{"formula": "Ca₂TeF₂", "sg": "I4/mmm", "xc": "HLE17", "electron band mass [mₑ]": 1.61}
{"formula": "Al₄BAs₅", "sg": "R3m", "xc": "r2SCAN", "electron band mass [mₑ]": 0.12}
{"formula": "GaAlTe₃", "sg": "Cmc2₁", "xc": "r2SCAN+D3(BJ)", "remark": "doubtful", "electron band mass [mₑ]": 0.27}
{"formula": "BaBi₂S₃O₃", "sg": "Cm", "xc": "r2SCAN", "electron band mass [mₑ]": 0.26}
{"formula": "CuScAl₄O₈", "sg": "R3m", "xc": "r2SCAN", "electron band mass [mₑ]": 0.47}
{"formula": "Nb₄Rh₄Ga₂BiSb", "sg": "I4̄", "xc": "r2SCAN+rVV10", "remark": "doubtful", "electron band mass [mₑ]": 0.24}
{"formula": "SrZrRhAl", "sg": "F4̄3m", "xc": "r2SCAN", "electron band mass [mₑ]": 0.25}
{"formula": "Mg₂BeCd₃Te₆", "sg": "P3m1", "xc": "r2SCAN", "electron band mass [mₑ]": 0.15}